First-principles data

PbZrO4 (P2_12_12) by r2SCAN -> net magnetization 0.00 μB per atom
SrPd4As2 (100) (P4_2/mnm) by r2SCAN -> surface energy γ 1.08 J/m2
wurtzite BP (P63mc) by r2SCAN -> computed bandgap 1.20 eV [lab value: BP (adamantine, F-43m): band gap 2.0 eV (300 K)]
Bi10Se3 (R-3m) by r2SCAN+rVV10 -> volume per atom 32.8 Å^3/atom
Cu2InS3 (Cc), temperature: 300, mass of: In, mass: 63.5 by Boltzmann equation in r2SCAN, with In's mass set to 63.5 (remark: without scattering by electrons; metallic, and in good metals electrons carry most of the heat; the lattice part leaves out scattering by electrons, so may be too high) -> κL along b at 300 K (r2SCAN, phonon BTE, modified mass for one element) 14.96 W m⁻¹ K⁻¹, r²SCAN Boltzmann transport lattice thermal conductivity κ_lat along c at 300 K with an artificial mass for one element 16.35 W m⁻¹ K⁻¹
Al2(CN2)3 (01-12) (R-3c) by r2SCAN -> ionization energy 6.83 eV
Cs3Mo2Br9 (P6_3/mmc) by r2SCAN+U+rVV10 with independent particles and r2SCAN+U+rVV10's gap, where absorption reaches 1 per μm -> absorption onset (α = 1 μm⁻¹) 3.31 eV
MgBeSe2 (Pna2_1), carriers: electrons by full matrix elements in PBEsol, on HSE06's bands -> mobility of electrons from a full-matrix-element calculation 410 cm²/(V s)
AgGaSnS4 (I-4) by r2SCAN+rVV10 -> calculated density 4.34 g/cc, signed distance to the hull of all other phases (positive above) 54 meV atom⁻¹, cohesive energy per atom 3.66 eV atom⁻¹
Cd3Te2Se (Cc), temperature: 600, carriers: holes, doping: 19 by r2SCAN -> AMSET peak σS² along the most favorable axis divided by σS² along the least favorable axis at equal p-type doping and 600 K 1.2, ZT_max (p-type, T = 600 K, κph assumed) 0.42, valence-band deformation potential 1.9 eV, high-frequency dielectric constant used as input to AMSET 7.2
AgGe3Te4 (Pm) by HSE06 (remark: without scattering by electrons; metallic, and in good metals electrons carry most of the heat; the lattice part leaves out scattering by electrons, so may be too high) -> lattice thermal conductivity along the a axis at 300 K from the Boltzmann transport equation with HSE06 0.77 W m⁻¹ K⁻¹, bb component of the lattice thermal conductivity tensor at 300 K (BTE with HSE06 force constants) 1.12 W m⁻¹ K⁻¹, lattice thermal cond. κ_latt ∥ c (T = 300 K, HSE06, Boltzmann eq.) 0.55 W m⁻¹ K⁻¹, Tr(κL)/3 of the isotope-pure crystal at 300 K from the phonon Boltzmann equation with HSE06 0.86 W m⁻¹ K⁻¹, κL along the highest-κL direction (BTE, HSE06, 300 K) 1.12 W m⁻¹ K⁻¹
Ga2GeTe (I-42d) by HSE06 with spin-orbit coupling where it matters, at 300 K -> HSE06 electron DOS mass 0.07 m₀
MgSiAsP (I2_12_12_1) by phonons at Γ and the response to a field (r2SCAN) -> low-frequency dielectric constant used as input to AMSET 10.5, effective polar optical phonon energy ħω_po 49 meV
Na3Mn2SbO6 (C2/m), start: HSE06 by spin-polarised G₀W₀@HSE06 (with r2SCAN+U's spin-orbit coupling added) -> fundamental gap from one-shot GW on top of HSE06 including spin–orbit effects 4.22 eV, conduction band edge spin splitting (HSE06+G0W0 with SOC) 0.00 eV, energy of the lowest unoccupied d state above the CBM (G0W0 on HSE06, with SOC) 3.60 eV
V4Ru5Zn (R-3m) by r2SCAN -> E_f -0.36 eV atom⁻¹
La2Ni2Au (Cmmm) by r2SCAN -> E_f -0.52 eV atom⁻¹
MgGa2Te2Se2 (C2), temperature: 300 by PBEsol -> phonon contribution to the thermal conductivity along c at 300 K (Peierls–Boltzmann equation, GGA-PBEsol) 3.23 W m⁻¹ K⁻¹
MgGeAs2 (I-42d) by r2SCAN+rVV10 with independent particles and HSE06's gap, at long wavelengths -> static birefringence Δn (IPA) 0.067, zero-frequency IPA refractive index n(0) 3.13
Sr5MoN5 (C2/m), temperature: 300, mass of: Mo, mass: 52.0 by Boltzmann equation in r2SCAN+rVV10, with Mo's mass set to 52 -> average lattice thermal conductivity at 300 K (BTE, r2SCAN) with the atomic mass of one element changed 2.19 W m⁻¹ K⁻¹, phonon thermal conductivity κph in the highest-κ direction at 300 K, from the Boltzmann equation with r2SCAN and a modified mass for one element 2.57 W m⁻¹ K⁻¹, κ_lat along the lowest-conductivity axis (T = 300 K, BTE, r²SCAN, mass of one atomic species changed) 1.48 W m⁻¹ K⁻¹, ratio of maximum to minimum directional lattice thermal conductivity at 300 K from the Boltzmann transport equation with r2SCAN and an altered atomic mass for one element 1.74, isotopically pure average lattice thermal conductivity at 300 K (r2SCAN, BTE, one element's mass changed) 2.19 W m⁻¹ K⁻¹, mean fractional linewidth ⟨Γ/ω⟩ at T = 300 K from the phonon BTE (r2SCAN, one element assigned a different mass) 3.47 %
Sc3Ni4Ge4 (121) (Immm), ISPIN = 1 by r2SCAN+rVV10 -> surface energy γ 1.70 J/m2
Zn2SiS4 (I-42m), temperature: 300 by Boltzmann equation in PET-MAD, on a structure that the potential relaxed and DFT didn't -> average lattice thermal conductivity at 300 K from the Boltzmann transport equation with a machine-learned potential 12.65 W m⁻¹ K⁻¹, lattice contribution to the thermal conductivity at 300 K, maximum over all directions (Boltzmann transport, machine-learnt potential) 15.54 W m⁻¹ K⁻¹, lowest principal lattice thermal conductivity (LTC) at 300 K from a phonon BTE calculation with a machine learning potential (MLP) 11.21 W m⁻¹ K⁻¹, κL,max/κL,min at 300 K (MLIP, BTE) 1.39, Tr(κL)/3 of the isotope-pure crystal at 300 K from the phonon Boltzmann equation with an ML interatomic potential 13.18 W m⁻¹ K⁻¹, average fractional linewidth Γ/ω at T = 300 K from the phonon BTE with an ML potential 1.55 %
Zn3BeS4 (I-42m) by r2SCAN -> E_f -1.03 eV atom⁻¹
Rb2TeS4 (C2/m) by HSE06 -> computed minimum direct band gap 2.51 eV, computed electronic band gap Eg with SOC included 2.36 eV, calculated density 3.31 g/cc, signed distance to the hull of all other phases (positive above) 39 meV atom⁻¹
Co9Ge4B2 (110) (I-42m) by r2SCAN -> work function φ 4.84 eV
ZrRhSi (Pnma) by r2SCAN -> E_f -1.16 eV atom⁻¹
Ni6O7 (P-1) by Boltzmann equation in r2SCAN+U (remark: without scattering by spins) -> r2SCAN+U Boltzmann-transport phonon thermal conductivity anisotropy factor (highest/lowest direction) at T = 300 K 1.26, lowest directional κL at 300 K (r2SCAN+U, phonon BTE) 8.30 W m⁻¹ K⁻¹, κl,avg at T = 300 K from r²SCAN+U 9.70 W m⁻¹ K⁻¹
Ta2Fe3Ge (P63/mmc) by r2SCAN -> calculated density 12.22 g/cc, signed distance to the hull of all other phases (positive above) -39 meV atom⁻¹, cohesive energy per atom 5.87 eV atom⁻¹, Fermi-level density of states 0.88 per eV per atom
Ti3PbN (021) (Cmcm) by r2SCAN -> surface energy γ 1.71 J/m2
FeZn (001) (P4/mmm) by r2SCAN -> surface energy γ 1.96 J/m2
Ag2HgGeS4 (001) (I-42m) by r2SCAN -> surface energy γ 0.30 J/m2
Zn3Al2Te6 (R3) by HSE06 -> computed bandgap 2.53 eV
Pd8GaGe2 (Immm) by phonons alone in r2SCAN, at 300 K -> r2SCAN electron mean free path at 300 K, including any spin-orbit correction 10.3 nm, electron-phonon resistivity ρe-ph at T = 300 K 16.55 uOhm cm